Ga2O3 (amorphous), Ga atom (bonded to 5 O at 1.83 to 2.26 Å), defect-free, quenched sample 4 by LAK on r2SCAN geometries (remark: such values missed their lab check; a learned potential made the glass) => ⁷¹Ga QCC (C_Q) -17.7 MHz
InGaZnO4 (amorphous), Ga atom (neighbours O at 1.86, 1.87, 1.89, 1.92 and 2.13 Å; nearest metal Ga at 2.88 Å; 2.5 Å from the defect) at interstitial H (charge +1; as a hydroxyl; nearest metals Ga at 2.5 Å, In at 2.6 Å, In at 2.7 Å, In at 2.9 Å and Ga at 2.9 Å) by HSE06 on r2SCAN geometries (remark: such values missed their lab check; a learned potential made the glass; includes a lasting rearrangement of the glass) => ⁷¹Ga QCC (C_Q) 9.4 MHz, η (EFG) 0.29
non-crystalline In–Ga–Zn oxide with [In]:[Ga]:[Zn] = 10:1:1, Ga atom (bonded to 5 O; 3.34 Å from the defect) at interstitial H (charge -1; as H on metal; nearest metals In at 1.8 Å, In at 1.9 Å, Ga at 3.1 Å, Ga at 3.3 Å and In at 3.3 Å) by HSE06 on r2SCAN geometries (remark: such values missed their lab check; a learned potential made the glass; usually not the lowest form at this charge; includes a lasting rearrangement of the glass) => ⁷¹Ga QCC (C_Q) 21.8 MHz
non-crystalline In–Ga–Zn oxide with [In]:[Ga]:[Zn] = 1:1:2, Ga atom (with a share of the trapped electrons; neighbours O at 1.84, 1.89 and 1.98 Å; nearest metal Zn at 2.45 Å; 2.1 Å from the defect) at an O vacancy (charge 0; the missing O was bonded to 1 In, 1 Ga and 2 Zn; nearest metals Zn at 1.8 Å, Ga at 2.1 Å, In at 2.5 Å, Zn at 2.6 Å and Zn at 2.9 Å) by LAK on r2SCAN geometries (remark: such values missed their lab check; a learned potential made the glass) => ⁷¹Ga QCC (C_Q) -23.2 MHz, η (EFG) 0.72
amorphous In-Ga mixed oxide with a molar In-to-Ga ratio of 1:5, Ga atom (bonded to 5 O; to 4 O without the defect; 2.56 Å from the defect) at an O vacancy holding one H (charge -1; as H on metal; the missing O was bonded to 3 Ga; nearest metals Ga at 1.9 Å, Ga at 2.0 Å, Ga at 2.6 Å, Ga at 3.2 Å and Ga at 3.4 Å) by LAK on r2SCAN geometries (remark: such values missed their lab check; a learned potential made the glass; metals trap two of the electrons, and in HSE06 such forms are almost never as stable as charge +1) => ⁷¹Ga QCC (C_Q) 11.3 MHz
amorphous In-Ga-Zn oxide (In:Ga:Zn = 1:3:2), Ga atom (bonded to 4 O at 1.81 to 1.89 Å) (the higher in coupling of 2 such), defect-free, quenched sample 4 by LAK on r2SCAN geometries (remark: such values missed their lab check; a learned potential made the glass) => ⁷¹Ga QCC (C_Q) 19.2 MHz
non-crystalline In–Ga–Zn oxide with [In]:[Ga]:[Zn] = 2:2:1, Ga atom (bonded to 4 O; 3.28 Å from the defect) at interstitial H (charge +1; as a hydroxyl; nearest metals Ga at 2.2 Å, Ga at 2.5 Å, Ga at 2.7 Å, In at 2.8 Å and Ga at 3.3 Å) by LAK on r2SCAN geometries (remark: such values missed their lab check; a learned potential made the glass) => ⁷¹Ga QCC (C_Q) -12.4 MHz
non-crystalline In–Ga–Zn oxide with [In]:[Ga]:[Zn] = 5:1:3, Ga atom (bonded to 4 O and 1 H; to 4 O without the defect; 1.70 Å from the defect) at interstitial H (charge -1; as H on metal; nearest metals Zn at 1.7 Å, Ga at 1.7 Å, Zn at 2.8 Å, Zn at 2.9 Å and Ga at 3.1 Å) by HSE06 on r2SCAN geometries (remark: such values missed their lab check; a learned potential made the glass; usually not the lowest form at this charge; includes a lasting rearrangement of the glass) => ⁷¹Ga QCC (C_Q) -22.1 MHz
amorphous In-Ga mixed oxide with a molar In-to-Ga ratio of 1:1, Ga atom (with a share of the trapped electrons; neighbours O at 1.86, 1.91 and 1.93 Å; nearest metal Ga at 2.43 Å; 2.97 Å from the defect) at interstitial H (charge -1; as a hydroxyl; nearest metals Ga at 2.4 Å, In at 2.6 Å, Ga at 2.9 Å, Ga at 3.0 Å and Ga at 3.1 Å) by LAK on r2SCAN geometries (remark: such values missed their lab check; a learned potential made the glass; metals trap two of the electrons, and in HSE06 such forms are almost never as stable as charge +1; includes a lasting rearrangement of the glass; the sign means little, as η is near 1) => ⁷¹Ga QCC (C_Q) -17.8 MHz, η (EFG) 0.99
non-crystalline In–Ga–Zn oxide with [In]:[Ga]:[Zn] = 2:1:2, Ga atom (neighbours O at 1.81, 1.84 and 1.84 Å; H at 1.65 Å; nearest metal Zn at 3.12 Å; 1.65 Å from the defect) at an O vacancy holding one H (charge -1; as H on metal; the missing O was bonded to 1 In, 1 Ga and 1 Zn; nearest metals Ga at 1.8 Å, Zn at 2.0 Å, In at 2.5 Å, Zn at 3.0 Å and Zn at 3.3 Å) by HSE06 on r2SCAN geometries (remark: such values missed their lab check; a learned potential made the glass; it may ionize in a larger cell; metals trap two of the electrons, and in HSE06 such forms are almost never as stable as charge +1; includes a lasting rearrangement of the glass) => ⁷¹Ga QCC (C_Q) 12.6 MHz, η (EFG) 0.20
amorphous In-Ga-Zn oxide (In:Ga:Zn = 3:1:2), Ga atom (bonded to 5 O; 3.89 Å from the defect) at interstitial H (charge -1; as H on metal; nearest metals Ga at 1.8 Å, In at 1.8 Å, Zn at 2.9 Å, In at 3.0 Å and In at 3.3 Å) by DFT (r2SCAN) (remark: such values missed their lab check; a learned potential made the glass; usually not the lowest form at this charge) => ⁷¹Ga QCC (C_Q) 4.1 MHz, η (EFG) 0.78
non-crystalline In–Ga–Zn oxide with [In]:[Ga]:[Zn] = 4:2:3, Ga atom (bonded to 4 O at 1.81 to 1.92 Å), defect-free, quenched sample 5 by DFT (r2SCAN) (remark: such values missed their lab check; a learned potential made the glass) => ⁷¹Ga QCC (C_Q) -19.5 MHz, η (EFG) 0.47
non-crystalline In–Ga–Zn oxide with [In]:[Ga]:[Zn] = 1:1:4, Ga atom (neighbours O at 1.85, 1.87 and 1.89 Å; H at 1.56 Å; nearest metal In at 2.83 Å; 1.56 Å from the defect) at an O vacancy holding one H (charge -1; as H on metal; the missing O was bonded to 1 Ga and 3 Zn; nearest metals Ga at 1.7 Å, Zn at 2.0 Å, Zn at 2.5 Å, Zn at 2.6 Å and Zn at 3.3 Å) by LAK on r2SCAN geometries (remark: such values missed their lab check; a learned potential made the glass; it may ionize in a larger cell; metals trap two of the electrons, and in HSE06 such forms are almost never as stable as charge +1; includes a lasting rearrangement of the glass) => ⁷¹Ga QCC (C_Q) -24.1 MHz, η (EFG) 0.40
amorphous In-Ga mixed oxide with a molar In-to-Ga ratio of 3:1, Ga atom (bonded to 4 O; 3.76 Å from the defect) (the lower in coupling of 2 such) at interstitial H (charge -1; as H on metal; nearest metals In at 1.9 Å, In at 2.0 Å, In at 3.2 Å, In at 3.4 Å and In at 3.5 Å) by DFT (r2SCAN) (remark: such values missed their lab check; a learned potential made the glass; usually not the lowest form at this charge) => ⁷¹Ga QCC (C_Q) 13.7 MHz, η (EFG) 0.19
non-crystalline In–Ga–Zn oxide with [In]:[Ga]:[Zn] = 1:3:6, Ga atom (bonded to 4 O; 3.60 Å from the defect) at interstitial H (charge +1; as a hydroxyl; nearest metals Ga at 2.3 Å, Zn at 2.5 Å, In at 2.6 Å, In at 2.9 Å and Ga at 2.9 Å) by DFT (r2SCAN) (remark: such values missed their lab check; a learned potential made the glass) => ⁷¹Ga QCC (C_Q) 22.3 MHz, η (EFG) 0.23
amorphous Ga-Zn oxide (Ga:Zn = 2:1), Ga atom (bonded to 4 O at 1.81 to 1.88 Å), defect-free, quenched sample 2 by r2SCAN with semicore states (remark: such values missed their lab check; a learned potential made the glass) => ⁷¹Ga QCC (C_Q) -16.4 MHz
non-crystalline In–Ga–Zn oxide with [In]:[Ga]:[Zn] = 2:1:1, Ga atom (bonded to 4 O at 1.83 to 1.87 Å), defect-free, quenched sample 5 by r2SCAN with semicore states (remark: such values missed their lab check; a learned potential made the glass) => ⁷¹Ga QCC (C_Q) 13.4 MHz
non-crystalline In–Ga–Zn oxide with [In]:[Ga]:[Zn] = 2:3:1, Ga atom (bonded to 4 O at 1.81 to 1.87 Å), defect-free, quenched sample 1 by DFT (r2SCAN) (remark: such values missed their lab check; a learned potential made the glass) => ⁷¹Ga QCC (C_Q) 18.4 MHz, η (EFG) 0.52
non-crystalline In–Ga–Zn oxide with [In]:[Ga]:[Zn] = 1:2:1, Ga atom (bonded to 5 O and 1 H; to 5 O without the defect; 1.86 Å from the defect) at interstitial H (charge -1; as H on metal; nearest metals Zn at 1.7 Å, Ga at 1.9 Å, Ga at 2.5 Å, Ga at 2.8 Å and Zn at 3.1 Å) by LAK on r2SCAN geometries (remark: such values missed their lab check; a learned potential made the glass; usually not the lowest form at this charge; includes a lasting rearrangement of the glass) => ⁷¹Ga QCC (C_Q) -17.1 MHz